DFT results

Crystal & Space group & Case & Functional & Remark & Common logarithm of the equilibrium I-to-host atom ratio in solid solution at 100 °C & Common logarithm of the equilibrium I-to-host atom ratio in solid solution at 400 °C & Common logarithm of the equilibrium I-to-host atom ratio in solid solution at 800 °C \\
\hline
Cu & Fm-3m & I trapped at a vacancy, vacancies in equilibrium, under 1 bar each of HI and H2, if no compound forms & RPBE on rescaled r²SCAN geometries & not checked against measurements & -44.6 & -27.0 & -18.7 \\
Ir & Fm$\bar{3}$m, No. 225 & interstitial I atom, in equilibrium with I2 at 1 bar, compound phases excluded & PBEsol on rescaled r²SCAN geometries & not checked against measurements; the small cell strains the interstitial, raising its energy & -176.7 & -100.4 & -65.1 \\